1. Y<sub>2</sub>PbSi (#38), in the Y<sub>2</sub>SiGe lattice: MS1 density of states within about 0.2 eV of the Fermi level 0.425 states/eV per atom, mean Fermi velocity 5.190 10⁵ m/s
2. CuAs<sub>2</sub>O<sub>6</sub> (#2), -0.8% strain applied along the [010] axis: CAM-B3LYP largest spin moment on one atom 0.730 μB
3. Sc5TiZn6 (Immm): DFT (PBEsol) lowest optical phonon at the zone centre (negative if imaginary) 45.03 cm⁻¹
4. Ag<sub>4</sub>AlGa (#26): hybrid DFT (HSE06) formation energy -0.04 eV per atom
5. NiZrO3 (R-3): SCAN (remark: doubtful: it includes the strain energy of another functional's geometry) formation energy -2.72 eV per atom
6. ScZrP<sub>2</sub> (#123): OFR2 density of states within about 0.2 eV of the Fermi level 0.340 states/eV per atom, mean Fermi velocity 7.024 10⁵ m/s
7. Mg<sub>3</sub>Lu<sub>4</sub>Al (#123), (001) biaxial strain, ε = +2.4%: hybrid DFT (HSE06) computed band gap 0.00 eV
8. Nb<sub>6</sub>Cr<sub>2</sub>Sn (#44), (001) biaxial strain, ε = +3%: DFT (r2SCAN) longest distance from Nb to its first shell of neighbours 3.343 Å, strain normal to the (001) plane -2.744 %